First-principles data

Formula & Space group & Case & Functional & Work function φ [eV] \\
\hline
TaMo6 & R-3 & (11-20) surface, 11.8 Å film & r²SCAN+SOC & 4.24 \\
(100) tetragonal Pd4Si4Sr surface & I4/m, no. 87 & 8.3 Å film & PBEsol & 4.24 \\